Simulation summary

According to MACE-MPA-0 (machine-learned potential), MgSr2O2ClBr in No. 107 has a mean atomic volume of 20.4 A^3/atom. At the hybrid DFT (HSE06) level, GaMo2C MAX phase in No. 194 (+1% uniaxial strain along [1-100]) shows a mean atomic volume of 13.1 A^3/atom. According to PET-OMAD-S (machine-learned potential), B5N4P in No. 82 has a mean atomic volume of 7.0 A^3/atom. At the hybrid DFT (HSE06) level, GaInAlBAs4 in No. 6 (at 6 GPa) shows a mean atomic volume of 20.2 A^3/atom. At the DFT (r2SCAN) level, IrWGe in No. 216 shows a mean atomic volume of 17.2 A^3/atom. According to r2SCAN+D3(BJ), N3Cl in No. 36 (at 8 GPa) has a mean atomic volume of 12.6 A^3/atom. At the DFT (PBEsol) level, Sr3Ag2Mg2P4 in P-3m1 (+2% biaxial strain in the (10-10) plane) shows a mean atomic volume of 23.3 A^3/atom. According to SOGGA11, Mo2Pb3Sb in Fmm2 has a mean atomic volume of 22.4 A^3/atom.